With HSE06@PBE, we obtain for In$_{2}$GaAlS$_{6}$ (indium gallium aluminum sulfide) (#146) (under 2 GPa pressure) a theoretical smallest direct gap of 1.897 eV. Calculations on ZrGeSi$_{2}$O$_{8}$ (#5) ((100)-plane biaxial strain: -4.5%) with PBE yield a theoretical smallest direct gap of 4.530 eV. Calculations on the W-Cr compound W$_{6}$Cr$_{7}$ (#166) with PBEsol yield a density of states within about 0.4 eV of the Fermi level of 1.073 states/eV per atom. Calculations on AgLiTa$_{2}$S$_{6}$ (silver lithium tantalum sulfide) (#65) (under 3 GPa pressure) with revTPSS yield a density of states within about 0.2 eV of the Fermi level of 0.197 states/eV per atom. Calculations on ordered NbS$_{1.5}$Se$_{0.5}$ (#164) (20% unlike-species pairs, P$\bar{3}$m1 ordering) with PBE+D3(BJ) yield a volume of 19 Å³/atom. With HSEsol, we obtain for Sc$_{2}$ZnS$_{2}$Se$_{2}$ (#35) a theoretical smallest direct gap of 3.070 eV. Calculations on SnSi$_{2}$O$_{6}$ (#5) with MACE-MPA-0 (machine-learned potential) yield a volume of 15 Å³/atom. Calculations on Ba2SrTi3O9 (Amm2) with PBEsol yield an electron effective mass of 0.64 m_e. Calculations on AlGa$_{2}$P$_{2}$As (#156) (+2% uniaxial deformation along [1$\bar{1}$00]) with PBE yield a volume of 22 Å³/atom. With SevenNet-0 (machine-learned potential), we obtain for ordered Cd$_{0.5}$Zn$_{0.5}$O (#115) (remark: without LO-TO splitting) a highest zone-center phonon of 464 cm-1. With rev-vdW-DF2, we obtain for ordered Sb$_{2}$Se$_{0.5}$S$_{0.5}$ (#164) (constrained to the Bi$_{4}$SeS lattice) (remark: doubtful) a density of states within about 0.4 eV of the Fermi level of 0.471 states/eV per atom. Calculations on GeSc$_{2}$Te$_{4}$ (#119) with PBEsol yield a formation energy of -0.8 eV/atom. With rev-vdW-DF2, we obtain for Pt$_{4}$TiTe$_{6}$Se$_{4}$ (#156) ((0001)-plane biaxial strain: +1.2%) (remark: doubtful) a density of states within about 0.4 eV of the Fermi level of 0.391 states/eV per atom. Calculations on lead zirconate (#38) with PBEsol yield a longest distance from O to its first shell of neighbours of 2.201 Å. Calculations on Ga$_{4}$TeSe$_{2}$S (#156) ((0001)-plane biaxial strain: -1.5%) with PBE+D3(BJ) yield a theoretical smallest direct gap of 0.590 eV. Calculations on InGa$_{2}$AlSe$_{6}$ (indium gallium aluminum selenide) (#8) with LAK yield a theoretical band gap of 1.2 eV. With PBE+D3(BJ), we obtain for Hg$_{2}$PbP$_{2}$ (mercury lead phosphide) (#115) (under 3 GPa pressure) a density of states within about 0.2 eV of the Fermi level of 0.455 states/eV per atom. With PBE, we obtain for cobalt aluminate spinel (remark: doubtful: it includes the strain energy of another functional's geometry) a formation energy of -2.4 eV/atom. Measurements on it find a formation enthalpy of -1947 kJ/mol (298 K). Calculations on Ba$_{3}$WS$_{6}$ (barium tungsten sulfide) (#225) with PBE yield a formation energy of -1.2 eV/atom. With LDA, we obtain for the Ti-Ag compound Ti$_{2}$Ag (#139) (constrained to the Zr$_{2}$Ag lattice) (remark: without LO-TO splitting) a highest zone-center phonon of 227 cm-1. With SevenNet-l3i5 (machine-learned potential), we obtain for TiSn$_{2}$SiO$_{8}$ (#119) an elastic constant C11 of 282.7 GPa, an elastic constant C12 of 97.76 GPa, an elastic constant C13 of 116.6 GPa, an elastic constant C33 of 324.1 GPa and an elastic constant C44 of -4.62 GPa. With PBEsol, we obtain for Na6ZnSn2 (C2/m) (-1.6% biaxial strain in the (010) plane) a density of states within about 0.2 eV of the Fermi level of 0.096 states/eV per atom. With PBEsol, we obtain for Mg10AlAs (Amm2) a lattice constant a of 10.18 Å, a lattice constant b of 3.185 Å, a lattice constant c of 15.70 Å, a density of 2.251 g/cm³ and a mean distance to the nearest neighbour of 2.995 Å. With r2SCAN, we obtain for NbSi$_{2}$C$_{2}$Sn (#44) (under 3 GPa pressure) a volume of 14 Å³/atom.